Formula  Case  Functional  Remark  Minimum E_seg with respect to an equivalent bulk CoSi₂ site (negative if bound) [eV]
interstitial B at the Σ5 (310)[001] symmetric tilt grain boundary in fluorite CoSi2  solute concentration per unit boundary area: 1.12 nm⁻²  r²SCAN  not checked against measurements; a lower structure may exist  -2.69